Simulation summary

HSE06 hybrid DFT predicts that a neutral V vacancy (site 1 of 2) in HfV3C4 (R-3m) (32-atom cell) has an electronic density of states near the Fermi level (within about 0.4 eV) of 0.293 states/eV per atom. r2SCAN+D3(BJ) gives the (110) face of Cs₂RuCl₆ (No. 225) (14.3 Å thick) (remark: doubtful: it includes the strain energy of another functional's geometry) a surface energy per unit area of 0.15 J/m^2. mBEEF predicts that NiAl₅ (No. 164) has an electronic density of states near the Fermi level (within about 0.2 eV) of 0.370 states/eV per atom. HSE06 hybrid DFT gives a neutral vacant La site (next to 2 Po and 4 Te) in La₄PoTe₃ (No. 221) (32-atom supercell, referenced to the pure elements) (remark: doubtful: it includes the strain energy of another functional's geometry) a formation energy E_f of 1.30 eV. DFT-LDA gives a neutral Zr antisite on the Br site in Zr₂Br₃Cl₃ (No. 189) (24-atom supercell, referenced to the pure elements) a formation energy E_f of 5.01 eV. DFT (PBEsol) predicts that BeAs2 (C2/c) has a formation energy per atom of -0.14 eV per atom. DFT (PBEsol) gives the (100) face of LaRh₂Si₂ (No. 139) (8.2 Å thick) a computed electronic band gap of 0.00 eV. DFT (PBEsol) predicts that Li₂WO₄-I has a static relative permittivity of 5.2. In experiments on it, the static permittivity is 5.5 (ceramic, microwave frequency, sintered at 640 C). r2SCAN meta-GGA predicts that a slab model of the (101) surface of ZrTiAg (thickness ~10 Å, Li replacing the outermost Ag atoms) has a total magnetic moment per atom of 0.25 μB/atom. DFT (PBEsol) gives a neutral vacant Ga site in TlSe-type InGaSe₂ (supercell size: 32 atoms) an electronic density of states near the Fermi level (within about 0.4 eV) of 0.396 states/eV per atom. MS-B86bl predicts that HfPd2Ag (P4/mmm) has an electronic density of states near the Fermi level (within about 0.4 eV) of 0.335 states/eV per atom. DFT (PBEsol) predicts that ZnCd₂In₃P₃Se₃ (No. 8) has a bulk modulus of 61 GPa. HSEsol gives the (110) face of NaCaCoH₆ (No. 216) (9.8 Å thick) an EA of 2.26 eV. DFT (PBEsol) predicts that the (110) face of TaFeRhZn (No. 216) (8.5 Å thick) has an electronic density of states near the Fermi level (within about 0.2 eV) of 0.702 states/eV per atom, a near-EF spin polarization of -40.82 % and a largest on-site spin moment of 1.655 μ_B. r2SCAN meta-GGA predicts that La₂AlInSe₄ (No. 6) has a mixing energy relative to LaInSe₂ and LaAlSe₂ in the Pmc21 structure of 9.449 meV atom⁻¹. HSE12 gives PtNi₄ (No. 87) (remark: doubtful: the cells may be in different spin or electronic states, so their differences needn't come from the stated change) an electronic density of states near the Fermi level (within about 0.4 eV) of 0.283 states/eV per atom, a near-EF spin polarization of -36.16 % and a largest on-site spin moment of 1.118 μ_B. r2SCAN meta-GGA predicts that a substitutional In impurity at the Zn site in HgZnSe₂ (No. 122) (1 out of 8) has an energy of substitution of 0.83 eV. r2SCAN meta-GGA gives the (010) face of CsRb₂LaF₆ (No. 12) (10.5 Å thick) an EA of 1.49 eV. PET-OMat-S (machine-learned potential) gives a substitutional Sb impurity at the Se site (next to 3 Ta) in a sheet of TaMoSe₄ (1 out of 24) an energy of substitution of 2.14 eV. DFT (PBEsol) predicts that GaAl₂As₃ (No. 31) has a formation energy per atom of -0.39 eV per atom. DFT-LDA predicts that CoNi₂Cu₂Al₅ (No. 99) has an electronic density of states near the Fermi level (within about 0.2 eV) of 0.386 states/eV per atom and a largest on-site spin moment of 0.337 μ_B. SevenNet-l3i5 (machine-learned potential) predicts that MgIn2Ga (I-4m2) has a VRH shear modulus G of 2.05 GPa, a Young's modulus (Voigt–Reuss–Hill average) of 6.05 GPa, a Hill-averaged Poisson ratio of 0.474, a longitudinal sound velocity vl (polycrystalline) of 2.709 km s⁻¹, a transverse sound velocity vt of the polycrystalline aggregate of 0.599 km s⁻¹ and a Debye characteristic temperature from elastic data of 71.17 K. r2SCAN meta-GGA gives Cd₄ZnSeTe₄ (No. 160) a V/N of 32.6 A^3/atom. EAM (force field) predicts that the (110) face of CoPt₃Cu₂ (No. 25) (8.7 Å thick) has a surface energy per unit area of 2.14 J/m^2.